Calculations on HfSnO4 (Cmmm, no. 65) (temperature: 300) with Boltzmann equation in the hybrid HSE06 yield a direction-averaged lattice thermal conductivity κ_lat at 300 K from the HSE06 phonon BTE of 33.66 W/(m·K), a κL along the lowest-κL direction (HSE06, 300 K) of 25.3 W/(m·K), a ratio of maximum to minimum directional lattice thermal conductivity at 300 K from the Boltzmann transport equation with HSE06 of 1.88, a mean relative phonon linewidth at 300 K (BTE, HSE06) of 1.02 % and a wave-like tunneling fraction of κL at 300 K from the Boltzmann transport equation with HSE06 of 1.04 %.
Calculations on Ru2ZrGe (Fm-3m) (temperature: 300, grain: 20) with Boltzmann equation in r2SCAN+rVV10 yield an average lattice thermal conductivity at 300 K from the Boltzmann transport equation with r2SCAN of 20.05 W/(m·K), a lattice thermal conductivity along the least conductive direction at 300 K (BTE, r2SCAN) of 20.05 W/(m·K), a highest-to-lowest directional ratio of lattice thermal conductivity κl at 300 K obtained by solving the BTE with r2SCAN force constants of 1.00, an average frequency-normalised phonon linewidth at 300 K (Boltzmann transport, r2SCAN) of 0.35 %, a Wigner coherence term as a fraction of the total lattice thermal conductivity at 300 K (r2SCAN, Boltzmann transport) of 0.79 % and an average κ_lat (r2SCAN+vdW, 300 K, grain size 20 nm) of 8.2 W/(m·K).
Calculations on Ba2SrTeO6 (R-3, no. 148) with DFT-HSE06 yield a calculated min. direct gap of 5.54 eV, a calculated Eg^SOC of 5.38 eV, a crystal density of 6.15 g/cm3 and a decomposition energy ΔEd (compound minus competing phases) of -42 meV atom⁻¹.
Calculations on GaSbHBr (P3m1, no. 156) with an independent-particle absorption spectrum (r2SCAN, shifted to HSE06's gap) yield a calculated blueshift of the optical absorption onset from the electronic band gap of 0.00 eV, a birefringence at 589 nm of 0.594 and a refractive index at 589 nm of 2.66.
Calculations on Y2BiS (R-3m, no. 166) (spin-orbit: if heavy) with the bands' velocities (r2SCAN, with PBEsol's spin-orbit correction) yield a r2SCAN plasma frequency of 3.61 eV.
Calculations on Cu3TiTa3O11 (R-3c, no. 167) with r2SCAN+U yield a cell volume per atom of 11.4 Å3/atom.
Calculations on WMo2O6 (P4_2/mnm, no. 136) with r2SCAN+U with independent particles and r2SCAN+U's gap yield a variation of the optical absorption onset with polarisation of 0.00 eV, an ε∞ (IPA) of 6.88, an α at λ = 589 nm of 9.02 per μm and a photovoltaic efficiency limit for an absorber thickness of 30 nm of 10.7 %.
Calculations on FeF4 (C2/c) (temperature: 300) with Boltzmann equation in the hybrid HSE06 (remark: without scattering by spins) yield a direction-averaged lattice thermal conductivity κ_lat at 300 K from the HSE06 phonon BTE of 1.11 W/(m·K), a lattice contribution to the thermal conductivity at 300 K, minimized over direction (Boltzmann equation, HSE06 hybrid functional) of 0.58 W/(m·K) and a ratio of maximum to minimum directional lattice thermal conductivity at 300 K from the Boltzmann transport equation with HSE06 of 2.37.
With DFT-r2SCAN, we obtain for TiBeSi (P-6m2, no. 187) a cell volume per atom of 12.6 Å3/atom.
Calculations on Y3SiSe2 (Immm, no. 71) (pair: Se Si) with PET-MAD, in a cluster expansion on structures that the potential relaxed and DFT didn't yield an order–disorder transition temperature from an MLIP-based cluster expansion of 620 K, an onset temperature of the fully disordered phase (ML-potential cluster expansion) of 630 K, an antisite concentration at 1000 K from a cluster expansion fitted to a machine-learned potential of 66.7 % and an ordering energy ΔE_ord (CE trained on ML potential energies) of 35 meV atom⁻¹.
Calculations on Sb2Se2S (Pnma, no. 62) with HSE06+D3 yield a formation energy per atom of -0.28 eV atom⁻¹.
Calculations on Al2PS (P4/mmm, no. 123) with DFT-r2SCAN yield a modulus of rigidity of 60 GPa and a tensile modulus of 151 GPa.
With r2SCAN+rVV10, we obtain for the (110) surface of Cs2RbBiTe3 (P213) a surface energy γ of 0.24 J/m2.
With DFT-r2SCAN, we obtain for a (0 1 0)-oriented surface of LaPt (Cmcm, no. 63) (alternative termination) a work function of 3.24 eV.
Calculations on LiMgAlF6 (P-31c) (temperature: 300) with Boltzmann equation in PET-MAD, on a structure that the potential relaxed and DFT didn't yield an off-diagonal share of the lattice thermal conductivity at 300 K in an MLIP-based BTE calculation of 10.00 %, a fraction of the scattering of heat-carrying phonons arising from four-phonon (4ph) processes at 300 K in a Boltzmann transport calculation with a machine learning interatomic potential (MLIP) of 5.0 %, a phonon mean-free-path at a normalised accumulated thermal conductivity of 0.5 at 300 K (Peierls–Boltzmann equation, ML interatomic potential) of 17.4 nm, a lattice contribution to the a-axis thermal conductivity at 300 K (MLFF + BTE) of 7.67 W/(m·K), a κ_lat along the b axis at 300 K from the phonon Boltzmann equation with a machine-learned potential of 7.67 W/(m·K) and a phonon thermal conductivity along the c axis at 300 K from the BTE with an ML potential of 7.99 W/(m·K).
With DFT-r2SCAN, we obtain for a (0001)-oriented surface of TlGe2PTe4 (R3m, no. 160) (remark: may be polar) a surface energy γ of 0.16 J/m2.
With phonons alone in r2SCAN, at 300 K, we obtain for Ti3Mo4C7 (R3m) an electron mean free path λ at 300 K (r2SCAN, with any SOC correction) of 16.2 nm and an intrinsic (phonon-limited) resistivity ρ at 300 K of 30.59 μΩ·cm.
With DFT-r2SCAN, we obtain for Al2Ti5N8H2 (P-3m1, no. 164) a magnetic moment per atom of 0.00 μB per atom.
Calculations on K5OCl (C2/c) with r2SCAN+rVV10 yield a modulus of rigidity of 6 GPa and a tensile modulus of 16 GPa.
Calculations on lithium telluride (P4/nmm, no. 129) with DFT-HSE06 yield a magnetic moment per atom of 0.00 μB per atom.
With r2SCAN+rVV10, we obtain for Hg3Re8Se16 (P-1) a modulus of rigidity of 24 GPa and a tensile modulus of 62 GPa.
Calculations on a (11-22)-oriented surface of Tc5Si3 (P6_3/mcm, no. 193) with DFT-r2SCAN yield a surface energy γ of 2.38 J/m2.
Calculations on Lu2Br5F (C2) (temperature: 300) with Boltzmann equation in PET-MAD, on a structure that the potential relaxed and DFT didn't yield an off-diagonal share of the lattice thermal conductivity at 300 K in an MLIP-based BTE calculation of 14.16 %, a fraction of the scattering of heat-carrying phonons arising from four-phonon (4ph) processes at 300 K in a Boltzmann transport calculation with a machine learning interatomic potential (MLIP) of 21.9 %, a phonon mean-free-path at a normalised accumulated thermal conductivity of 0.5 at 300 K (Peierls–Boltzmann equation, ML interatomic potential) of 29.4 nm, a lattice contribution to the a-axis thermal conductivity at 300 K (MLFF + BTE) of 0.64 W/(m·K), a κ_lat along the b axis at 300 K from the phonon Boltzmann equation with a machine-learned potential of 0.54 W/(m·K) and a phonon thermal conductivity along the c axis at 300 K from the BTE with an ML potential of 0.58 W/(m·K).
With DFT-r2SCAN, we obtain for a (02-21)-oriented surface of Ge3SiO8 (P3_2, no. 145) a surface energy γ of 1.28 J/m2.